AlN (aluminum nitride), silicon-lithium pair ($\mathrm{Si_{Al}}$–$\mathrm{Li_{Al}}$), charge 0, spin 1/2, about C1 symmetry, nucleus: Al with 4 N at 1.87 to 1.91 Å, 1.89 Å from the atom with the most spin, the lower in isotropic coupling's size of 2 such | r2SCAN on HSE06 geometries (remark: the isotropic part lacks core polarization) | a$_{iso}$(²⁷Al): -25.4 MHz | ²⁷Al dipolar hyperfine coupling b (A$_∥$ = a$_{iso}$ + 2b): 0.67 MHz